1. Th2NAsO (space group P3m1): hybrid DFT (HSE06) theoretical smallest direct gap 1.711 eV
2. Hf2TiSiO8 (space group Cmm2): hybrid DFT (HSE06) theoretical smallest direct gap 3.763 eV
3. KBrF2 (space group P63/mmc), on the lattice of RbBrF2: PBE0-1/3+SOC theoretical smallest direct gap 5.948 eV
4. Al2AsSb (space group R3m), +3% uniaxial strain along [0001]: hybrid DFT (HSE06) theoretical smallest direct gap 1.019 eV